First-principles data

We ran r2SCAN+rVV10 on Rb4Y3PuTe8 (R-3m) and found that its heat of formation is -1.6 eV/atom.